Calculated properties

orthorhombic Li2SrGeSe2S2 (No. 42)
functional: r2SCAN+SOC
conduction-band effective mass: 0.42 m₀

orthorhombic intermetallic W2IrNi (No. 25)
functional: HSE12s
atomic volume: 14 Å^3/atom